Computed values

WIr8Tl [I4/mmm]
functional: r2SCAN
mass per unit volume: 19.69 g/cm3
energy relative to competing phases: 115 meV/atom
cohesive energy E_c: 6.74 eV/atom
Fermi-level density of states: 0.66 per eV per atom

Mo12C [P4/nmm]
functional: r2SCAN
mass per unit volume: 10.01 g/cm3
energy relative to competing phases: 35 meV/atom
cohesive energy E_c: 5.76 eV/atom
Fermi-level density of states: 0.50 per eV per atom

RhSn11Ge4O31F [Fmm2]
functional: r2SCAN
mass per unit volume: 6.76 g/cm3
energy relative to competing phases: 47 meV/atom
cohesive energy E_c: 4.82 eV/atom

MgHf3Zn2Al18 [Pmm2]
functional: r2SCAN
mass per unit volume: 4.95 g/cm3
energy relative to competing phases: 39 meV/atom
cohesive energy E_c: 3.88 eV/atom
Fermi-level density of states: 0.30 per eV per atom

V2AsSe [P2_1/m]
functional: PBEsol
mass per unit volume: 7.10 g/cm3
energy relative to competing phases: 56 meV/atom
Fermi-level density of states: 0.63 per eV per atom

BiOTe2 [C2]
functional: r2SCAN
mass per unit volume: 7.47 g/cm3
energy relative to competing phases: 83 meV/atom
cohesive energy E_c: 2.94 eV/atom

scheelite-type lutetium orthovanadate
functional: r2SCAN
mass per unit volume: 7.05 g/cm3
energy relative to competing phases: 20 meV/atom
cohesive energy E_c: 6.59 eV/atom
experiment: LuVO4 (zircon type, I41/amd): density = 6.23 g/cm³

Mn4PtB4 [Immm]
functional: r2SCAN
mass per unit volume: 8.90 g/cm3
energy relative to competing phases: 33 meV/atom
cohesive energy E_c: 5.28 eV/atom
Fermi-level density of states: 0.32 per eV per atom

Ge2VO6 [C2/c]
functional: r²SCAN+U
mass per unit volume: 4.28 g/cm3
energy relative to competing phases: 97 meV/atom

Sr2Sc5O9 [C2/m]
functional: r2SCAN
mass per unit volume: 4.55 g/cm3
cohesive energy E_c: 6.65 eV/atom
Fermi-level density of states: 0.078 per eV per atom

Pb8PtO8 [P-4m2]
functional: r²SCAN+rVV10
mass per unit volume: 8.67 g/cm3
energy relative to competing phases: 155 meV/atom
cohesive energy E_c: 4.20 eV/atom

Li2Fe3Ir8Al3 [Pm-3m]
functional: r2SCAN
mass per unit volume: 14.27 g/cm3
energy relative to competing phases: 36 meV/atom
cohesive energy E_c: 5.83 eV/atom
Fermi-level density of states: 0.38 per eV per atom